When the (110) surface of B2 NiMn (Pm-3m) (10.1 Å film) is calculated with revPBE, the net magnetic moment μ is 2.20 μB/atom.